Simulation summary

Q: What does WC give for AlHfV (P4/nmm)?
A: The DOS near E_F (about ±0.2 eV) is 0.892 states/eV per atom.

Q: What does HSE06 give for BeFH (I2₁2₁2₁)?
A: The crystal density is 1.462 g/cm^3, the mean NN distance is 1.473 Å, the b-axis lattice constant is 4.648 Å, the unit-cell edge length c is 6.785 Å and the average bond length from H to its 2 closest atoms is 1.437 Å.

Task: estimate the LDA result for B₄MgSc (Pmma) (2 + 2 superlattice).
Answer: formation energy per atom -0.54 eV/atom

Q: What does r2SCAN+D3(BJ)-ATM give for KAuSe2O8 (P-1) (on the lattice of RbAuSe2O8)?
A: The mean high-frequency relative permittivity is 3.161 and the direction-averaged n(0) is 1.778.

Task: estimate the r2SCAN result for CdMg₂Se₃ (Cc).
Answer: static dielectric constant ε_0 7.6

Task: estimate the HSE06+D3(BJ) result for SbTe₂ (C2/m).
Answer: formation energy per atom -0.07 eV/atom

Task: estimate the r2SCAN result for Al₂InN₅Sc₂ (R3m) (remark: without LO-TO splitting).
Answer: highest phonon wavenumber at q = 0 (without LO–TO splitting) 729 1/cm

Q: What does PBEsol give for As₂CdP₂Sr₄Zn (Pm)?
A: The bulk elastic modulus is 38 GPa.